DFT results

C2H4* → CH2CH* + H* on the Al-terminated Ni2Al3(10-11) surface | optB88-vdW//rev-vdW-DF2 (remark: the same calculation in rev-vdW-DF2 missed its lab check) | activation barrier relative to the adsorbed reactant: 1.36 eV | E_TS relative to the gas-phase reactant: -0.35 eV
Al7BN8 (Cm), Ce on B's site, an ordered alloy, with the pure elements as reservoirs | HSE06 hybrid DFT (remark: not converged with the cell's size; a hybrid suits this metal reservoir poorly; not checked against measurements) | E_form at the VBM (q = -2): 7.87 eV
one adsorbed Na atom on the bare (110) surface of RuAl | transition-state theory on rev-vdW-DF2 (remark: the same calculation in r2SCAN+rVV10 missed its lab check on barriers) | hopping rate per path in the second easiest direction at 25 °C: 3.3e+09 s⁻¹ | hopping rate per path in the second easiest direction at 100 °C: 1.2e+10 s⁻¹ | hopping rate per path in the second easiest direction at 250 °C: 5e+10 s⁻¹
Si–N bond cleavage by aqueous NH2O⁻ in the silicon nitride cluster model Si(NH2)3-N(SiH3)2, 3 additional explicit water molecules, 1 M etchant, associative mechanism | r2SCAN-D4/SMD//B3LYP-D4 (remark: this method missed its lab check; the change with temperature is unreliable; ωB97M-V's Si-N barriers are far below those from measured etch rates) | log10(k_Eyring/s⁻¹) per bond at 80 °C with 1 mol/L etchant: 3.2